[r²SCAN] MnAlSi (#129): computed band-gap energy = 0.00 eV
[HSE] TaRhNiZn (#119): computed band-gap energy = 0.00 eV
[HSE] Pb2CdSTe2 (#164), (11-20) face, 4.3 Å thick layer: computed band-gap energy = 1.83 eV
[HSE] NaCu3Hg2Ge2S8 (#5): computed band-gap energy = 1.33 eV